Simulation summary

a-InGaO (In:Ga = 3:1), O atom (neighbours Ga at 1.96 Å (which has 4 O), In at 2.07 Å (5 O), In at 2.08 Å (5 O); 3.62 Å from the defect) at interstitial H (charge -1; as H on metal; nearest metals Ga at 1.7 Å, In at 2.3 Å, Ga at 2.9 Å, Ga at 3.2 Å and In at 3.3 Å) | LAK on r²SCAN geometries (remark: such values missed their lab check; a learned potential made the glass; usually not the lowest form at this charge; the sign means little, as η is near 1) | C_Q (e²qQ/h) of ¹⁷O -3.08 MHz | quadrupolar asymmetry 0.90
additional Ar atom in a-TiSi, in one cell, at the highest saddle of the easiest endless path, with nearby atoms Ti 2.34, Ti 2.40, Ti 2.45, Si 2.68 Å away, without zero-point energy | RPBE on rescaled r²SCAN geometries (remark: not checked against measurements; a site's energy may be too low, if the glass itself settled; a most stable site has a host atom moved to another place, and a lower one may have been missed; the chain of hops may not join up in DFT; for H in metallic glasses such barriers are mostly above the measured ones; a learned potential made the glass) | activation energy for diffusion 2.95 eV
zinc-blende ZnTe, complex formed by Cl substituting for Te and P substituting for Te (ClTe–PTe), charge 0, Cs symmetry, local vibrational mode: the 3rd highest of 9, mainly a stretch of Zn-P | HSE06 at r²SCAN's lattice | harmonic frequency calculated in the 64-atom host supercell with one k-point 324 1/cm
outward migration of atomic fluorine at the silicon-terminated (011) surface of IrSi, axes b < a < c, 1.3 F atoms/nm², from its most stable site 2.15 to 4.3 Å deep to that up to 2.15 Å deep | rev-vdW-DF2 + harmonic transition-state theory (remark: not checked against measurements; a whole plane shifted sideways, so it may depend on the slab's size) | log₁₀(k/s⁻¹) at 200 °C 8.3 | log₁₀(k/s⁻¹) at 300 °C 9.1 | log₁₀(k/s⁻¹) at 400 °C 9.7